r2SCAN+rVV10 run on bare W-terminated WC(0001), MoO2Cl2 adsorbed on a full inhibitor layer of aniline (bound by aniline → C6H6N* + ½ H2; 3.4 per nm²), less one molecule per cell,, cell footprint 0.88 nm² (remark: not checked against measurements; the layer has a lower form) finished: molecular E_ads, negative for exothermic adsorption = -4.68 eV
r2SCAN+rVV10 run on clean Ru(0001), bis(ethylcyclopentadienyl)ruthenium adsorbed on a full inhibitor layer of imidazole (bound by imidazole → C3H3N2* + ½ H2; 4.4 per nm²), cell footprint 1.57 nm² (remark: not checked against measurements) finished: molecular E_ads, negative for exothermic adsorption = -0.65 eV
r2SCAN+rVV10 run on bare Mo(110), MoF6 adsorbed on a full inhibitor layer of trimethoxy(propyl)silane (bound by Si(nPr)(OMe)3 → SiC5H13O2* + CH2O* + ½ H2; 2.0 per nm²), 1.54 nm² cell (remark: not checked against measurements; it binds more strongly between the inhibitors; the adsorbed precursor is ionized, so this holds only at about one per cell) finished: molecular E_ads, negative for exothermic adsorption = -2.12 eV
r2SCAN+rVV10 run on clean Cu(111), tetrakis(dimethylamido)hafnium adsorbed on a full inhibitor layer of 1,3-diisopropylimidazol-2-ylidene (bound by IiPr → IiPr*; 1.3 per nm²), less one molecule per cell,, cell footprint 1.48 nm² (remark: not checked against measurements) finished: molecular E_ads, negative for exothermic adsorption = -1.65 eV